{"formula": "B4 ZnO", "case": "zinc-site manganese, lowest-energy structure taken separately for each charge", "xc": "DFT-r2SCAN", "remark": "not checked against measurements", "relaxation volume (charge +2, Fermi level at the valence band top) [Å³]": 5.6, "relaxation volume (charge +2, Fermi level at the conduction band bottom) [Å³]": 8.9, "slope of the formation energy with tensile biaxial strain in the (001) plane (charge +2, Fermi level at the valence band top) [meV/%]": -105, "slope of the formation energy with tensile strain under uniaxial stress along [100] (charge +2, Fermi level at the valence band top, minimum over orientations) [meV/%]": -54, "slope of the formation energy with tensile strain under uniaxial stress along [100] (charge +2, Fermi level at the valence band top, maximum over orientations) [meV/%]": -14}
{"formula": "180°-twisted HfSe2 bilayer with AbC AcB stacking", "case": "at 4 GPa vertical pressure, sites listed from the bottom up, capitals for anions", "xc": "rev-vdW-DF2 with spin-orbit coupling", "remark": "not checked against measurements", "mean electrostatic potential at the upper layer's atoms minus the lower's [mV]": 82.4}
{"formula": "RhSi", "sg": "Pnma", "case": "0.2 at.% excess Rh", "xc": "r2SCAN + transition-state theory with r2SCAN vibrations", "remark": "this method missed its lab check on diffusion in compounds; a lower path may exist", "Arrhenius activation energy at 300 °C of the net-transport (not tracer) diffusivity of Si (along b) [eV]": 0.83, "log10 of the net-transport (not tracer) diffusivity of Si in cm²/s at 100 °C (along b)": -17.8, "log10 of the net-transport (not tracer) diffusivity of Si in cm²/s at 300 °C (along b)": -13.9, "log10 of the net-transport (not tracer) diffusivity of Si in cm²/s at 400 °C (along b)": -12.8, "prefactor of the net-transport (not tracer) diffusivity of Si (along b) [cm²/s]": 3e-07, "activation volume of the net-transport (not tracer) diffusivity of Si (along b) [atomic volumes]": 0.73}
{"formula": "ZrAl3", "sg": "I4/mmm", "case": "randomly distributed Al vacancies, Al3Zr-type structure, defects on 4% of Al positions, 2.9 per 100 lattice sites overall, static atoms, direction-averaged", "xc": "LDA + Kubo-Greenwood on PBEsol geometries", "remark": "not checked against measurements", "residual resistivity [μΩ cm]": 55.4, "residual resistivity per defect concentration [μΩ cm per % of sites]": 19}
{"formula": "gas-phase dissociation GaMe2(NHMe) → GaMe2 + NHMe", "xc": "CCSD(T)//ωB97X-D3(BJ)", "remark": "not checked against measurements", "bond dissociation energy at 0 K [eV]": 3.79}
{"formula": "wurtzite CdSe", "case": "cadmium-site antimony", "xc": "DD-RSH-CAM + a hydrogenic model with r2SCAN's band mass", "remark": "spin-orbit coupling matters here, and is left out", "transition level above valence band (+1/0) [eV]": 2.09, "transition level below conduction band (+1/0) [eV]": 0.02}
{"formula": "anatase TiO2 with 1 Sc for Ti and 1 Cl for O in 8 formula units", "case": "lowest arrangement found, stress-free, space group P1", "xc": "DD-PBE0 on r2SCAN+rVV10 geometries", "remark": "not checked against measurements; functionals give different space groups", "calculated band gap [eV]": 3.65}
{"formula": "H interstitial in an amorphous In-Zn mixed oxide (In:Zn = 1:1 by moles of metal)", "case": "162-atom model no. 3", "xc": "HISS + transition-state theory with r2SCAN prefactors", "remark": "a learned potential made the glass; the activation energy is too high, to judge by measurements", "activation energy of the defect's diffusivity (charge +1, 100 to 400 °C) [eV]": 1.23, "log10 of the diffusivity's Arrhenius prefactor in cm²/s (charge +1, 100 to 400 °C)": -0.8}
{"formula": "low-density amorphous InGaZnO4 (5.24 g/cm³)", "case": "Zn atom (neighbours O at 1.90, 1.95, 2.07 and 2.11 Å; H at 1.77 Å; nearest metal Ga at 2.91 Å; 1.77 Å from the defect) at interstitial H (charge 0; as H on metal; nearest metals Zn at 1.8 Å, In at 2.4 Å, Zn at 2.6 Å, In at 2.7 Å and Zn at 2.8 Å)", "xc": "LAK on r2SCAN geometries", "remark": "a learned potential made the glass; the structure isn't a minimum in HSE06; this form is never the stable one in HSE06", "net s spin on the atom (in its PAW sphere) [electrons]": -0.018, "net p spin on the atom (in its PAW sphere) [electrons]": -0.007, "net d spin on the atom (in its PAW sphere) [electrons]": 0.098}
{"formula": "amorphous MoO3, OH coverage 4.1 nm⁻² (native MoOx model)", "case": "full inhibitor layer of butylphosphonic acid (bound by BuPO3H2 + OH* → PC4H10O3* + H2O), 1.46 nm² slab cell, inhibitor loading 3.4 molecules/nm²", "xc": "r2SCAN+rVV10", "remark": "one patch of a glass that a learned potential made; sensitive to the site; some protons have moved", "highest occupied level of the slab (relative to vacuum) [eV]": -7.26, "lowest unoccupied level of the slab (relative to vacuum) [eV]": -5.09}
{"formula": "an isolated pair of neutral Tc and Ag atoms", "case": "lowest electronic state found, head-on collision, by centre-of-mass energy", "xc": "scalar-relativistic Hartree-Fock", "remark": "not checked against measurements", "distance of closest approach (at 1 eV) [Å]": 2.270, "distance of closest approach (at 3 eV) [Å]": 2.067, "distance of closest approach (at 10 eV) [Å]": 1.776, "distance of closest approach (at 30 eV) [Å]": 1.484, "distance of closest approach (at 100 eV) [Å]": 1.168, "distance of closest approach (at 300 eV) [Å]": 0.925}
{"formula": "cubic diamond (C)", "case": "substitutional calcium, charge state -2, free-carrier scattering neglected", "xc": "r2SCAN + T-matrix and Boltzmann transport", "remark": "this method missed its lab check on dopants that give free carriers; rough, as it's largely extrapolated to long waves", "lattice thermal conductivity at 300 K (1e21 defects/cm³) [W/(m K)]": 103}
{"formula": "gas-phase reaction Ga(SiH3)Cl2 → Ga(SiH3)Cl + Cl", "xc": "a collision-limit estimate on PBE0-D3(BJ)", "remark": "not checked against measurements", "log10 of an upper bound on the high-pressure rate constant in s⁻¹ (200 °C)": -28.6, "log10 of an upper bound on the high-pressure rate constant in s⁻¹ (300 °C)": -20.7, "log10 of an upper bound on the high-pressure rate constant in s⁻¹ (400 °C)": -15.1}
{"formula": "wurtzite BeO", "sg": "P6_3mc", "case": "oxygen-site fluorine, optimal growth conditions for doping, F at -5.26 eV and O at -5.95 eV on a chemical-potential scale where the pure elements are 0", "xc": "r2SCAN with HSE06 band edges", "remark": "not checked against measurements", "formation energy with Fermi level at valence band top (charge +1) [eV]": -4.02, "formation energy with Fermi level at valence band top (charge 0) [eV]": 4.37, "formation energy with Fermi level at valence band top (charge -1) [eV]": 11.93, "formation energy with Fermi level in mid gap [eV]": 0.76}
{"formula": "single N-for-O substitution in an amorphous oxide with cation composition In:Ga:Zn = 1:3:2", "case": "O site with d(O–Ga) = 1.87 Å and d(O–In) = 2.07, 2.07 Å in the defect-free cell", "xc": "DD-PBE0", "remark": "a learned potential made the glass; not checked against measurements, and a related check on crystals missed; one site in one model", "reaction energy of filling the O vacancy (negative if favourable) (from ½N2, charge 0 when empty and -1 when filled, Fermi level at the conduction band minimum) [eV]": 0.39, "reaction energy of filling the O vacancy (negative if favourable) (from ½N2, charge +2 when empty and -1 when filled, Fermi level at the conduction band minimum) [eV]": -2.12}
{"formula": "ZrO2", "sg": "P42/nmc", "case": "interstitial Na", "xc": "DFT-r2SCAN", "remark": "a lower state may be missing", "unpaired electrons (charge +1)": 0.0, "unpaired electrons (charge 0)": 1}
{"formula": "amorphous SiO2 with one OH group to six Si (modelled as Si36O75H6)", "case": "one Ne atom, at one cell's bottleneck, in a ring of 13 Si and 13 O atoms, centred 1.86 Å from the nearest atom of the undisturbed glass, closest contact Ne to H 2.26 Å, at the transition state", "xc": "r2SCAN+rVV10", "remark": "the glass is a bond-switching model; the top is approximate, as no saddle converged", "harmonic wavenumber of the guest with the glass held still (highest mode) [cm-1]": 260, "harmonic wavenumber of the guest with the glass held still (2nd highest mode) [cm-1]": 150}
{"formula": "gas-phase ligand exchange WH2Cp2 + AlH3 → WH3Cp + AlH2Cp", "xc": "PBE0-D3(BJ) on a saddle from the learned potential OrbMol-v2", "remark": "not checked against measurements; DFT didn't confirm this saddle; strong spin-orbit coupling is left out", "transition-state electronic energy relative to the separated reactants (singlet path, step 2 of 2) [kJ/mol]": 28.5}
{"formula": "wurtzite GaN", "sg": "P63mc", "case": "Sn on Ga's site next to a vacancy of Ga, net spin 3 μB at charge +1 and 2 μB at charge 0", "xc": "HISS", "remark": "the spin is unsure", "mass-weighted displacement ΔQ between the charge states (+1/0) [amu^½ Å]": 2.01, "largest displacement of an atom between the charge states (+1/0) [Å]": 0.13}
{"formula": "amorphous Si3N4 surface with 4.3 NH2 nm⁻² and 4.3 NH nm⁻²", "case": "TiBr4 adsorbed, slab cell with a surface area of 1.16 nm²", "xc": "r2SCAN+rVV10", "remark": "includes a surface proton's move; one patch of a glass that a learned potential made; the slab has a lower form", "shortest distance from the molecule's Ti to the surface's N [Å]": 1.83, "elongation of the molecule's most stretched Ti-Br bond on adsorption [%]": 11, "net Bader charge of the adsorbed molecule [e]": -0.46}
{"formula": "gas-phase dissociative ionization e⁻ + GeMe(NH2) → Ge(NH2) + CH3⁺ + 2 e⁻", "xc": "ωB97M-V//ωB97X-D3(BJ)", "remark": "not checked against measurements", "thermochemical threshold energy at 0 K [eV]": 12.48}
{"formula": "the gas-phase dissociative ionization e⁻ + GaMe2(NMe3) → GaMe2⁺ + NMe3 + 2 e⁻", "xc": "PBE0-D3(BJ)//ωB97X-D3(BJ)", "remark": "not checked against measurements", "thermochemical threshold energy at 0 K [eV]": 6.62}
{"formula": "NiSi(010) (clean surface, Pnma indexing, b = shortest axis)", "case": "surface Ni atom (bonded to H and 4 Si, and to Si of the adsorbate; 0.2 Å above the adsorbate-free surface's top heavy atom; one of 2 alike) beside intact adsorbed trisilylamine, adsorption density 0.89 nm⁻²", "xc": "r2SCAN+rVV10", "remark": "the thin slab distorts; the surface is metastable, as it has a lower form; partly dissociated, with a bond stretched by over 18%; at best metastable, as a reacted form is lower", "bond length Ni-H [Å]": 1.59, "shortest bond length Ni-Si [Å]": 2.25, "longest bond length Ni-Si [Å]": 2.41, "bond length Ni-Si (to the adsorbate) [Å]": 2.21}
{"formula": "SiO2 film on Si3N4", "case": "N atom (bonded to 3 Si at 1.70 to 1.71 Å; 3.3 Å from the defect's centre; 5.6 Å into the amorphous Si3N4 from the interface) at a Si dangling bond (backed by three N) (charge -1; 6.9 Å into the amorphous Si3N4 from the interface) in a stack", "xc": "HSE06 ΔSCF", "remark": "atoms' shifts narrowly missed their lab check; one small model of the interface", "core-level N 1s binding-energy shift (relative to the same atom without the defect) [eV]": -0.64}